- Ba2CoAuN (space group P4/mmm), +0.5% biaxial strain in the (001) plane: r2SCAN unit cell dimension a 5.776 Å, c-axis lattice parameter 3.533 Å, density ρ 7.672 g/cm³, avg. NN distance r$_{NN}$ 2.539 Å, shortest N–neighbor distance in the first coordination shell 1.767 Å, largest N–ligand distance in the first coordination shell 1.767 Å